- tetragonal Cu<sub>2</sub>MoNi in P4mm: HSE12s theoretical energy gap 0.00 eV
- pyrite-type PdSe<sub>2</sub>, rhenium on the palladium site, on 1 of 8 sublattice sites: LDA electronic DOS in a window of about ±0.4 eV centered on the Fermi energy 0.554 states/eV per atom
- hexagonal Ag<sub>2</sub>Ba in P6/mmm: PBEsol formation enthalpy -0.24 eV/atom
- monoclinic BBiS<sub>4</sub>Sr(001) slab in C2/m, 14.6 Å thick film: WC (remark: doubtful: it includes the strain energy of another functional's geometry) surface energy γ 0.16 J/m^2
- orthorhombic Pb<sub>3</sub>S<sub>4</sub>Sn in Amm2, neutral tin on the sulfur site (next to 5 Pb), 24-atom supercell, elemental reference states: MACE-MPA-0 (machine-learned potential) (remark: doubtful: it includes the strain energy of another functional's geometry) defect formation enthalpy ΔH<sub>f</sub> 2.42 eV
- Hg3Se2Te in Pmm2, neutral Se vacancy (site 1 of 3), 24-atom cell, from the pure elements: PBEsol defect formation enthalpy ΔH<sub>f</sub> 1.77 eV
- USeO5 in P2_1/m, No. 11, nitrogen on the oxygen site (NO) (site 1 of 3), 1 out of 20: LDA+U total spin magnetic moment of the cell 1 Bohr magnetons, maximum local spin moment 0.560 Bohr magnetons
- monoclinic AlO<sub>4</sub>W in C2/m, antimony on the aluminum site, on 1 of 8 sublattice sites: HSE12s theoretical largest E<sub>g</sub> near the Fermi energy 1.095 eV, theoretical energy of the lowest unoccupied state relative to the highest occupied state 0.768 eV